{"formula": "monoclinic arsenic(III) oxide (As2O3)", "sg": "Cc, no. 9", "xc": "DD-r2SCANH with spin-orbit coupling", "calculated band gap E_g [eV]": 6.30, "experiment": "As2O3 (phase not stated): band gap 4.0 eV (approximate value)"}